DFT results

hybrid DFT (HSE06) gives a V_{O}-V_{O} pair in monoclinic HfO2 (charge -3, spin 1/2, on the O site with 4 Hf at a mean 2.20 Å and the O site with 4 Hf at a mean 2.20 Å, about Ci symmetry, nucleus: Hf with 6 O at 2.07 to 2.28 Å, with the most spin, mean of 2 alike) (remark: hardly checked against measurements for such a metal; the orbital term is left out, and may be large; the isotropic part lacks core polarization) an isotropic ¹⁷⁷Hf hyperfine coupling a of -11.6 MHz and an axial ¹⁷⁷Hf hyperfine coupling b (A∥ = a + 2b) of -3.63 MHz.